Simulation summary

With DFT-r2SCAN, we obtain for FeAl2 in Fd-3m a largest atomic moment of 1.77 μB, a magnetisation of 0.00 T, a size of the spin polarisation at Fermi level of 0.00 % and a lead of parallel spins over the best other order of -157 meV per magnetic atom.

Calculations on YC in Cmc21 with r2SCAN+rVV10 yield a largest atomic moment of 0.07 μB, a magnetisation of 0.00 T, a size of the spin polarisation at Fermi level of 0.00 % and a lead of parallel spins over the best other order of -4 meV per magnetic atom.